Computed values

NbV2Ge6 in C222, -2.25% biaxial strain in the (010) plane, other dimensions held; DFT-PBEsol; DOS near E_F (about ±0.2 eV): 0.533 states/eV per atom; strain energy E_s: 20.77 meV atom⁻¹; average in-plane stress (tensile positive): -10.40 GPa
V2MoFe in Fm-3m, #225; BLYP; DOS near E_F (about ±0.2 eV): 0.737 states/eV per atom; G_VRH: 89.89 GPa; Young's modulus (Voigt–Reuss–Hill average): 235.5 GPa; elastic modulus C11: 387.3 GPa; elastic modulus C12: 116.4 GPa; elastic modulus C44: 67.92 GPa
BaScLiTe3 in P21/m, #11; DFT-HSE06; mean Sc-site bond distance (CN = 6): 2.962 Å
Nb6Si2BC in C2/m, #12, in the unit cell of Zr6Si2BC; DFT-r2SCAN; average nearest-neighbor distance: 2.407 Å; mean Nb-site bond distance (CN = 2): 2.346 Å
Mg2Pd2TeSeO12 in C2, #5; DFT-PBEsol; heat of formation: -1.19 eV/atom
Fe6PtNi in Fm-3m, +2.25% biaxial strain in the (110) plane; MACE-MPA-0 (machine-learned potential); cell volume per atom: 12.5 Å3/atom
Hg2PoTe in P4/mmm, #123, under uniaxial strain of +2% in the [110] direction; DFT-PBEsol (remark: without LO-TO splitting); highest optical phonon frequency at Γ: 116 cm^-1
MgGa2SnN4 in Pmm2, #25; DFT-PBEsol; cell volume per atom: 12.6 Å3/atom
ZrNbSe2Te2 in P-3m1, #164; DFT (LDA); calculated bandgap: 0.00 eV
CoNi in P4/nmm, #129; DFT-r2SCAN; magnetic moment per atom: 1.27 μB/atom; vs experimental value: Co0.5Ni0.5 (alloy, Fm-3m): saturation moment per atom = 1.14 μB
tetragonal dimolybdenum boride in I4/mcm, #140; DFT-HSE06; calculated bandgap: 0.00 eV; vs experimental value: band gap = 0 eV (a metal, no gap)
Rb2TeBr2Cl2I2 in C2/m, #12, ε = -4.5% along [010], all other strain components zero; GW (G0W0 from PBEsol); calculated bandgap: 3.06 eV